{"formula": "Rh(CH₂CHCH₂)₃ on the (111) surface of rhodium precovered with 3.2 CH₂CHCH₂ species per nm²", "case": "1.57 nm² surface supercell", "xc": "rev-vdW-DF2", "longest Rh–C bond in the adsorbed species [Å]": 2.24, "longest carbon-carbon bond length in the adsorbate [Å]": 1.42}